DFT results

InGaZnO4 in a low-density amorphous state at 5.24 g/cm³, O atom (bonded to 1 Ga and 3 Zn; 3.85 Å from the defect) at interstitial H (charge +1; as a hydroxyl; nearest metals Zn at 2.6 Å, In at 2.6 Å, In at 2.7 Å, Zn at 2.9 Å and Zn at 3.1 Å); DFT (r2SCAN) (remark: not checked against measurements; a learned potential made the glass; without the cell's charged background, about 0.2 eV higher per unit of positive charge; with the core hole its sign may differ); initial-state O 1s binding energy relative to the average for oxygen in the defect-free film: 0.45 eV; defect-induced initial-state shift in the O 1s binding energy of the same atom: 0.18 eV